Simulation summary

We ran LDA on a 5-layer MoS2 slab with the stacking sequence AbA-BaB-AcA-BaB-AbA (stacking listed bottom to top, anions in uppercase) (remark: not checked against measurements) and found that its valence band maximum relative to the vacuum above is -5.385 eV and its conduction band minimum relative to the vacuum above is -4.590 eV.
We ran r²SCAN on a Ga DB backed by three N atoms near the interface of Si3N4 with the polar faces of Al0.25Ga0.75N (0.6 Å into the Al0.25Ga0.75N from interface 1, the metal face, (0001), of Al0.25Ga0.75N against Si3N4, total charge 0, reaction: Ga• + H2 → Ga-H + H) (remark: one path at one site in one model; the released atom ends up bonded, not free; an end point may not be fully relaxed; more than one step, with one saddle converged; the path dips below its start; not checked against measurements) and found that its forward barrier is 0.29 eV.
When the reaction O-TiCl3* + H2O → O-TiCl2(OH)* + HCl (co-reactant's ligand exchange; following O-H* + TiCl4 → O-TiCl3* + HCl; the grafted Ti is bonded to one O and one OH of the surface) on hydroxylated anatase TiO2(001) (4.7 terminal OH nm⁻²) (surface supercell of 1.28 nm²) is calculated with r²SCAN+rVV10 (remark: this method missed its lab check on barriers; a higher saddle may lie on the way; the barrier may be largely the molecule's release from another site), the activation barrier (from the adsorbed state) is 0.94 eV and the transition-state energy (relative to the separated reactants) is -0.07 eV.
We ran optB88-vdW//rev-vdW-DF2 on BH3 on Rh(111) in the presence of preadsorbed acac (1.9 ligands/nm²) (1.57 nm² cell, acac: acetylacetonate) (remark: the same calculation in rev-vdW-DF2 missed its lab check on clean surfaces; the clean surface's cell may differ in width) and found that its change in adsorption energy from the clean surface (positive if weaker) is 0.08 eV.
We ran RPBE//rev-vdW-DF2 on the decomposition of chemisorbed or physisorbed CH2N to surface-bound CH2 and N on Al/Sc-terminated Al3Sc(111) and found that its activation barrier from the adsorbed reactant is 1.25 eV.
We ran r²SCAN on wz-Al0.67Sc0.33N with a cation-site Y concentration of 8.33% ((0001) growth plane, 0% biaxial strain, disorder represented by a single quasi-random Al28Sc16Y4N48 supercell) (remark: the same calculation in r2SCAN+rVV10 missed its lab check) and found that its optical permittivity perpendicular to c is 5.19 and its optical permittivity along c is 5.38.
When the gas-phase silylation MoH2Cp2 + SiH4 → MoH2(SiH3)Cp + CpH is calculated with transition-state theory with Eckart tunneling on PBE0-D3(BJ)//ωB97X-D3(BJ) (remark: not checked against measurements; part of the path wasn't followed, so the barrier may be higher; needs a change of spin, so may be far slower), the log10 of the rate constant in cm³ molecule⁻¹ s⁻¹ (100 °C, singlet path, high-pressure limit) is -40.3, the log10 of the rate constant in cm³ molecule⁻¹ s⁻¹ (200 °C, singlet path, high-pressure limit) is -32.9, the log10 of the rate constant in cm³ molecule⁻¹ s⁻¹ (300 °C, singlet path, high-pressure limit) is -28.1 and the log10 of the rate constant in cm³ molecule⁻¹ s⁻¹ (400 °C, singlet path, high-pressure limit) is -25.1.
We ran r²SCAN on HSE06 geometries on the Sn-B pair (SnSi–BSi) in alpha-quartz silica (charge 0, spin 1/2, about C1 symmetry, nucleus: O with 1 B at 1.50 Å and 1 Sn at 1.97 Å, with the most spin) (remark: the sign means little, as η is near 1) and found that its quadrupole coupling eQVzz/h of ¹⁷O is 6.79 MHz.
When interstitial H in amorphous Ga2O3 (charge -1, as a hydroxyl whose O is bonded to Ga at 1.88 Å, Ga at 1.88 Å, with the next O 1.6 Å from H) is calculated with r²SCAN (remark: a learned potential made the glass; this method's wavenumbers just missed their lab check), the harmonic O-H stretch wavenumber is 2740 cm-1, the O-H bond length is 1.015 Å and the Bader charge of H is 0.65 e.
When calcium- and silicon-codoped wurtzite GaN, with 25% and 25% of cation sites occupied, respectively (zero external stress, random alloy modelled by one Ga24Ca12Si12N48 SQS) is calculated with GGA-PBEsol (remark: not checked against measurements), the electromechanical coupling kt² is 5.5 %.
When the aqueous cleavage of the Si-N bond of Si(NH2)3-N(CH3)SiH3 (a cluster model of SiCN) by HF with H3O⁺ (3 further explicit waters, etchant at 1 mol/L, its parts already together, associative path) is calculated with ωB97M-V/SMD//B3LYP-D4 (remark: this method missed its lab check), the Gibbs energy of the third intermediate relative to the separated reactants (adduct, 25 °C) is -155.7 kJ/mol, the Gibbs energy of the fourth intermediate relative to the separated reactants (adduct, 25 °C) is -121.7 kJ/mol, the Gibbs energy of the fifth transition state relative to the separated reactants (H transfer, 25 °C) is -118.5 kJ/mol, the Gibbs energy of the fifth intermediate relative to the separated reactants (adduct, 25 °C) is -132.1 kJ/mol, the Gibbs energy of the sixth transition state relative to the separated reactants (Si-N breaks, 25 °C) is -113.8 kJ/mol and the Gibbs energy of the product complex relative to the separated reactants (25 °C) is -207.2 kJ/mol.
When iridium (space group Fm-3m) (under [100] uniaxial tensile stress) is calculated with r²SCAN (remark: past the first instability in r2SCAN), the true tensile stress (at 12.5% tensile strain) is 44.7 GPa, the true tensile stress (at 15% tensile strain) is 48.1 GPa, the true tensile stress (at 17.5% tensile strain) is 50.2 GPa, the true tensile stress (at 20% tensile strain) is 51.3 GPa, the true tensile stress (at 22.5% tensile strain) is 51.5 GPa and the true tensile stress (at 25% tensile strain) is 51.4 GPa.
When the gas-phase dissociative ionization e⁻ + MnF2 → MnF⁺ + F + 2 e⁻ is calculated with ωB97M-V//ωB97X-D3(BJ) (remark: not checked against measurements), the thermochemical threshold energy at 0 K is 13.51 eV.
When Pb in place of Hf at the 180° domain wall on (010) in polar orthorhombic (Pca21) Hf0.5Zr0.5O2 (with the tetragonal pattern reversed and the polar layers in register, which is locally Pbca, cations ordered in planes that alternate along c, charge 0, defect at (0, 0, 0) of the non-polar parent's cell, one defect per 53 Å² of wall) is calculated with r²SCAN+rVV10, the shortest bond of Pb (at its best place at the wall) is 2.10 Å, the Bader charge of Pb (at its best place at the wall) is 2.22 e, the shortest bond of Pb (in its preferred domain) is 2.09 Å and the Bader charge of Pb (in its preferred domain) is 2.23 e.
When the surface reaction CH2C* → CHC* + H* on the Ni-terminated δ-Ni2Si(100) surface (axes b < a < c) is calculated with harmonic transition-state theory on rev-vdW-DF2 (remark: this method missed its lab check on barriers), the log10 of the forward rate constant in s⁻¹ (200 °C) is 2.7, the log10 of the forward rate constant in s⁻¹ (300 °C) is 4.7, the log10 of the forward rate constant in s⁻¹ (400 °C) is 6.1 and the log10 of the backward rate constant in s⁻¹ (300 °C, per site at unit coverages) is 8.2.
We ran RPBE on rescaled rev-vdW-DF2 geometries on Ru in place of one Al atom 4.4 Å below the Al/Ir-terminated IrAl(110) surface (remark: the same calculation in rev-vdW-DF2 missed its lab check on pure metals) and found that its substitution energy (Ru taken from solid Ru, Al returned to solid Al) is 3.96 eV.